Calculated properties

orthorhombic Ca3PbSn2 in Cmcm, orthorhombic by r²SCAN, from the optical spectrum → plasma energy of the free electrons 2.99 eV
tetragonal KNi2As2 in I4/mmm, tetragonal, wavelength: 633, thickness: 10 by PBEsol, from the optical spectrum → plasma energy of the free electrons 4.63 eV
LiZn2Ga in Fm-3m by r²SCAN, from the optical spectrum → plasma energy of the free electrons 7.44 eV
Zr2InN in P63/mmc by r²SCAN+rVV10, from the optical spectrum → plasma energy of the free electrons 3.75 eV